Calculations on the Mn_Ge defect in rutile germanium dioxide [P4₂/mnm, #136] (charge -1, spin 2, about D2h symmetry, nucleus: Ge with 6 O at 1.81 to 1.92 Å, 3.45 Å from the atom with the most spin, mean of 4 alike) with HSE06 yield a germanium-73 quadrupole coupling constant (QCC) of 34.4 MHz, a η_EFG of 0.46, a N↑ − N↓ in the atom's Voronoi cell of 0.004 electrons, an atomic s spin population ρs (PAW sphere) of 0.002 electrons, a p contribution to the site's PAW-sphere spin magnetisation of 0.002 electrons and a d-projected spin magnetization within the atom's PAW sphere of 0.001 electrons.